Computed values

Mn$_3$NiSi$_4$ (R3) (double counting: fixed, bands: pbesol, kelvin: 600) was studied in PBEsol+DMFT at 600 K with a fixed double counting, paramagnetic, where its paramagnet's gap by DMFT equals 0.0 eV, its mass enhancement by DMFT equals 1.80, its electronic heat capacity coefficient γ by DMFT, per formula unit equals 30.9 mJ/(mol K²), its paramagnet's largest lasting local moment along one axis by DMFT equals 0.67 μB and its largest instantaneous local moment along one axis by DMFT equals 1.98 μB.
Nb$_2$VSe$_8$S (P2$_1$/m) (double counting: fixed, bands: pbesol, kelvin: 600) was studied in PBEsol+DMFT at 600 K with a fixed double counting, paramagnetic, where its paramagnet's gap by DMFT equals 0.0 eV, its mass enhancement by DMFT equals 1.80, its electronic heat capacity coefficient γ by DMFT, per formula unit equals 17.1 mJ/(mol K²), its paramagnet's largest lasting local moment along one axis by DMFT equals 0.94 μB and its largest instantaneous local moment along one axis by DMFT equals 1.94 μB.
In$_3$Ti$_2$S$_8$ (Imm2) (double counting: fixed, bands: pbesol, kelvin: 600) was studied in PBEsol+DMFT at 600 K with a fixed double counting, paramagnetic, where its paramagnet's gap by DMFT equals 0.0 eV, its mass enhancement by DMFT equals 1.90, its electronic heat capacity coefficient γ by DMFT, per formula unit equals 34.5 mJ/(mol K²), its paramagnet's largest lasting local moment along one axis by DMFT equals 0.40 μB and its largest instantaneous local moment along one axis by DMFT equals 1.48 μB.
Within PBEsol+DMFT at 600 K with a fixed double counting, paramagnetic, V$_2$NiIn$_5$ (P4/mbm) (double counting: fixed, bands: pbesol, kelvin: 600) is found to have a paramagnet's gap by DMFT of 0.0 eV, a mass enhancement by DMFT of 3.43, an electronic heat capacity coefficient γ by DMFT, per formula unit of 59.6 mJ/(mol K²), a paramagnet's largest lasting local moment along one axis by DMFT of 1.99 μB and a largest instantaneous local moment along one axis by DMFT of 2.71 μB.
Ni$_3$Pd$_5$Se (Amm2) (double counting: fixed, bands: r2scan, kelvin: 600) was studied in r2SCAN+DMFT at 600 K with a fixed double counting, paramagnetic, where its paramagnet's gap by DMFT equals 0.0 eV, its paramagnet's largest lasting local moment along one axis by DMFT equals 0.58 μB and its largest instantaneous local moment along one axis by DMFT equals 1.04 μB.
La$_9$Co$_2$Bi$_9$ (I4/mmm) (double counting: fixed, bands: r2scan, kelvin: 600) was studied in r2SCAN+DMFT at 600 K with a fixed double counting, paramagnetic, where its paramagnet's gap by DMFT equals 0.0 eV, its paramagnet's largest lasting local moment along one axis by DMFT equals 0.99 μB and its largest instantaneous local moment along one axis by DMFT equals 1.56 μB.
Within r2SCAN+DMFT at 600 K with a fixed double counting, paramagnetic, Zr$_8$CoPd$_6$Au$_2$Pb$_8$ (P$\bar{4}$2m) (double counting: fixed, bands: r2scan, kelvin: 600) is found to have a paramagnet's gap by DMFT of 0.0 eV, a mass enhancement by DMFT of 1.48, an electronic heat capacity coefficient γ by DMFT, per formula unit of 27.6 mJ/(mol K²), a paramagnet's largest lasting local moment along one axis by DMFT of 0.73 μB and a largest instantaneous local moment along one axis by DMFT of 1.44 μB.
CrFe$_7$Be$_{15}$Si (R3m) (double counting: fixed, bands: r2scan, kelvin: 600) was studied in r2SCAN+DMFT at 600 K with a fixed double counting, paramagnetic, where its paramagnet's gap by DMFT equals 0.0 eV, its paramagnet's largest lasting local moment along one axis by DMFT equals 0.90 μB and its largest instantaneous local moment along one axis by DMFT equals 2.15 μB.
LaCoGe (P4/nmm) (double counting: fixed, kelvin: 600) was studied in PBEsol+DMFT at 600 K with a fixed double counting, paramagnetic, where its paramagnet's gap by DMFT equals 0.0 eV, its mass enhancement by DMFT equals 2.10, its electronic heat capacity coefficient γ by DMFT, per formula unit equals 20.3 mJ/(mol K²), its paramagnet's largest lasting local moment along one axis by DMFT equals 0.60 μB and its largest instantaneous local moment along one axis by DMFT equals 1.53 μB.
Within r2SCAN+DMFT at 600 K with a fixed double counting, paramagnetic, ScMnB$_4$ (Pbam) (double counting: fixed, bands: r2scan, kelvin: 600) is found to have a paramagnet's gap by DMFT of 0.0 eV, a lasting local moment by DMFT of 0.54 μB and a largest instantaneous local moment along one axis by DMFT of 1.88 μB.
TaMn2Fe6 (I41/amd) (double counting: fixed, bands: r2scan, kelvin: 600) was studied in r2SCAN+DMFT at 600 K with a fixed double counting, paramagnetic, where its paramagnet's gap by DMFT equals 0.0 eV and its largest instantaneous local moment along one axis by DMFT equals 3.49 μB.
Within PBEsol+DMFT at 600 K, paramagnetic, Na$_4$PbNiO$_3$ (P4/mmm) (double counting: following, bands: pbesol, kelvin: 600) is found to have a paramagnet's gap by DMFT of 0.0 eV, a mass enhancement by DMFT of 1.11, an electronic heat capacity coefficient γ by DMFT, per formula unit of 2.4 mJ/(mol K²), a paramagnet's largest lasting local moment along one axis by DMFT of 0.07 μB and a largest instantaneous local moment along one axis by DMFT of 0.95 μB.